DFT results

| compound | system | functional | remark | Bader charge of N (ground state) [e] | Bader charge of N (with the core hole, counting its charge) [e] | adsorbate's gain of Bader electrons with the core hole (which overstates the charge transfer) |
|---|---|---|---|---|---|---|
| clean (100) surface of germanium with p(2×2) ordering of buckled dimers | N atom (in C4H12NSi; bonded to 2 C and Si) of the adsorbed product of the step SiH2(NEt2)2 → SiH2(NEt2)* + NEt2*, at a coverage of 0.78/nm² | r2SCAN on r2SCAN+rVV10 geometries | the product may have lower forms | -1.56 | -1.34 | 0.39 |
| pristine W(110) | N atom (in C4H12N2Ti; bonded to 2 C and Ti, and to W of the surface) of the adsorbed product of the step Ti(NMe2)3* → Ti(NMe2)2* + NMe2* (earlier: Ti(NMe2)4 dissociates at its bond to NMe2), at a coverage of 0.88/nm² | r2SCAN on r2SCAN+rVV10 geometries | the product may have lower forms | -1.26 | -1.21 | 0.69 |